DFT results

Formula & Symmetry & Case & Method & Formation energy from the elements [eV atom⁻¹] \\
\hline
TiAlSi & Cmcm & spin-paired calculation & r2SCAN & -0.50 \\
Be & P6₃/mmc & - & r2SCAN+rVV10 & 0.00 \\
FeVTe₂ & P2₁/c & spin-paired calculation & r2SCAN+rVV10 & -0.10 \\
1T-CrTe2 & P-3m1 & - & r2SCAN+D3 & -0.40 \\